Mn2Fe3Ni7 [Fmmm], +0.5% biaxial strain in the (001) plane by PBEsol → first-shell Mn bond distance (max.) 2.545 Å, relative change in the (001) interplanar spacing -0.311 %
Ni2FeMn [Pmmm], (001) in-plane biaxial strain of -3.6% by PBEsol → first-shell Mn bond distance (max.) 2.543 Å, relative change in the (001) interplanar spacing 2.760 %
TaMnFe [Amm2], -1% uniaxial strain along [100] by PBEsol → first-shell Mn bond distance (max.) 2.440 Å, ⟨ε⊥⟩ 0.292 %
Mn3Nb3Li4Te2O16 [Cm], uniaxially strained by +1.2% along [010] by r2SCAN (remark: not the ground state) → first-shell Mn bond distance (max.) 2.284 Å, ⟨ε⊥⟩ -0.360 %
Ni2PtMn [Pmm2], (001) in-plane biaxial strain of -1% by PBEsol → first-shell Mn bond distance (max.) 2.673 Å, relative change in the (001) interplanar spacing 0.849 %
MnI2 [C2/m], uniaxially strained by -0.8% along [010] by rev-vdW-DF2 → first-shell Mn bond distance (max.) 2.901 Å, ⟨ε⊥⟩ 0.193 %
MnFe3Ni4 [P2/m], -0.75% biaxial strain in the (001) plane by PBEsol → first-shell Mn bond distance (max.) 2.486 Å, relative change in the (001) interplanar spacing 0.293 %
Cu2Mn [Pnma], uniaxially strained by +4.5% along [100] by PBE → first-shell Mn bond distance (max.) 2.739 Å, ⟨ε⊥⟩ -1.607 %